Crystal	Space group	Method	Formation energy [eV/atom]	experiment
SrLaGaS4	P21/m	r2SCAN+rVV10	-1.92	-
Gd2GaSbO7	Imma	r²SCAN	-2.76	-
Al3PdGd3Ge2	No. 189	r²SCAN	-0.84	-
Ca3IrCu	Pmmn	r²SCAN	-0.24	-
Ce2Ta2O7Cl2	C2/m	r2SCAN+U	-3.37	-
RhAu5	Amm2	r²SCAN	0.10	-
BiAgSrF6	No. 102	r²SCAN	-2.74	-
Sr3Cu6Ga5	Immm	r²SCAN	-0.27	-
RbHg(OCN)3	Pnma	r²SCAN	-0.63	-
PuPaN2Se	No. 107	r²SCAN	-1.93	-
Rh2PrGe2	No. 139	r²SCAN	-0.95	-
Ba2CaAu4Sn3	P-4m2	r²SCAN	-0.71	-
In3Ni3Mg2	No. 193	r²SCAN	-0.14	-
Mo2P3	No. 187	r²SCAN	-0.61	-
Pd9Fe2Hf	No. 123	r²SCAN	-0.39	-
NiZr3Hf3Sb2	No. 189	r²SCAN	-0.65	-
La2MgAl	Fm-3m	r²SCAN	-0.27	-
CoNiCuO4	No. 74	r2SCAN+U	-1.03	-
Ce2Rb2S5	No. 64	r2SCAN+rVV10	-1.89	-
UPb2Cs2Se6	No. 12	r2SCAN+rVV10	-1.11	-
Ca14Zn4Al12O35	F23	r²SCAN	-3.04	-
Cu9Mn3Dy2P7	No. 174	r²SCAN	-0.58	-
BaCe2ZnN4	Cmcm	r²SCAN	-1.24	-
CuF2·2H2O	No. 12	r2SCAN+U+rVV10	-1.38	formation enthalpy = -274.5 kcal/mol for CuF2(H2O)2 (298 K)